Formula, Case, Method, Remark, +1/0 trap level above the silicon valence band edge [eV]
interstitial H near the interface of nitrided SiO2 on Si(110), "0.5 Å into the amorphous SiO2 from interface 1, bonded to 1 N at charge +1, bonded to 1 Si at charge -1", r2SCAN meta-GGA, "one site in one model; one charge is only metastable; the H stays a proton, with its electrons on the stack's own atoms; the same calculation in HSE06 missed its lab check", 1.26